Simulation summary

Formula & Space group & Case & Theory & Remark & Result \\
\hline
Cs2PtH4(100) surface & P42/mnm, No. 136 & 6.1 Å thick layer & vdW-DF3-opt1 & - & theoretical smallest direct gap 2.890 eV \\
ordered BaPt3Sn0.5Ge0.5 & C2/m, No. 12 & neutral H in an interstitial position, 30-atom supercell, referenced to the pure elements & hybrid DFT (HSE06) & doubtful: it includes the strain energy of another functional's geometry & formation energy 0.10 eV \\